Compound  Symmetry  Case  Functional  Remark  Ionization potential [eV]
perovskite YbCoO3  -  (001) surface, slab thickness = 10.0 Å  TASK  4f levels left out  4.93
In3SbS6  P21/m, No. 11  (010) surface, slab thickness = 5.8 Å  hybrid DFT (HSE06)  -  6.15